1. SrCa3S4 [Cmmm], holes: r²SCAN with spin–orbit coupling thermopower S with 1e+18 carriers/cm³ at 300 K 531 uV/K, thermopower S with 1e+19 carriers/cm³ at 300 K 336 uV/K, thermopower S with 1e+20 carriers/cm³ at 300 K 163 uV/K, thermopower S with 1e+21 carriers/cm³ at 300 K 60 uV/K
2. SrIn2 [P6_3/mmc], positive charge carriers (holes): HSE06 with spin–orbit coupling thermopower S with 1e+18 carriers/cm³ at 300 K -22 uV/K, thermopower S with 1e+19 carriers/cm³ at 300 K -22 uV/K, thermopower S with 1e+20 carriers/cm³ at 300 K -18 uV/K, thermopower S with 1e+21 carriers/cm³ at 300 K 15 uV/K
3. Ca2Ni3O8 [C2/m], electrons: r²SCAN+U with spin–orbit coupling (remark: The undoped crystal's own electrons and holes change the coefficient by 10 μV/K or more up to 10¹⁹ per cm³ at 900 K, and the second set's often at heavier doping and lower temperature too. Those values hang on the gap, and on giving electrons and holes the same relaxation time. HSE06 gives these bands a gap of 2.47 eV) thermopower S with 1e+18 carriers/cm³ at 300 K -698 uV/K, thermopower S with 1e+19 carriers/cm³ at 300 K -500 uV/K, thermopower S with 1e+20 carriers/cm³ at 300 K -303 uV/K, thermopower S with 1e+21 carriers/cm³ at 300 K -118 uV/K
4. CsRb2PdF5 [P4/mbm], positive charge carriers (holes): r²SCAN with spin–orbit coupling (remark: The holes are so heavy that they may hop rather than move in bands, which the calculation assumes) thermopower S with 1e+18 carriers/cm³ at 300 K 826 uV/K, thermopower S with 1e+19 carriers/cm³ at 300 K 628 uV/K, thermopower S with 1e+20 carriers/cm³ at 300 K 429 uV/K, thermopower S with 1e+21 carriers/cm³ at 300 K 228 uV/K
5. terbium formate [R3m], conduction-band electrons: HSE06 hybrid DFT thermopower S with 1e+18 carriers/cm³ at 300 K -579 uV/K, thermopower S with 1e+19 carriers/cm³ at 300 K -381 uV/K, thermopower S with 1e+20 carriers/cm³ at 300 K -193 uV/K, thermopower S with 1e+21 carriers/cm³ at 300 K -59 uV/K
6. RbC2N7O6 [P-1], conduction-band electrons: HSE06 with spin–orbit coupling (remark: The electrons are so heavy that they may hop rather than move in bands, which the calculation assumes) thermopower S with 1e+18 carriers/cm³ at 300 K -718 uV/K, thermopower S with 1e+19 carriers/cm³ at 300 K -520 uV/K, thermopower S with 1e+20 carriers/cm³ at 300 K -321 uV/K, thermopower S with 1e+21 carriers/cm³ at 300 K -113 uV/K
7. RbTl(SO4)2 [R32], positive charge carriers (holes): r²SCAN with spin–orbit coupling thermopower S with 1e+18 carriers/cm³ at 300 K 692 uV/K, thermopower S with 1e+19 carriers/cm³ at 300 K 494 uV/K, thermopower S with 1e+20 carriers/cm³ at 300 K 301 uV/K, thermopower S with 1e+21 carriers/cm³ at 300 K 130 uV/K
8. Cu2SiO3 [Imm2], positive charge carriers (holes): r²SCAN with spin–orbit coupling (remark: The undoped crystal's own electrons and holes change the coefficient by 10 μV/K or more up to 10¹⁸ per cm³ at 600 K and up to 10¹⁹ at 900 K, and the second set's often at heavier doping and lower temperature too. Those values, of which some even have their sign reversed, hang on the gap, and on giving electrons and holes the same relaxation time. r2SCAN usually makes a gap too narrow. HSE06 gives these bands a gap of 2.34 eV; The holes are so heavy that they may hop rather than move in bands, which the calculation assumes) thermopower S with 1e+18 carriers/cm³ at 300 K 768 uV/K, thermopower S with 1e+19 carriers/cm³ at 300 K 570 uV/K, thermopower S with 1e+20 carriers/cm³ at 300 K 374 uV/K, thermopower S with 1e+21 carriers/cm³ at 300 K 191 uV/K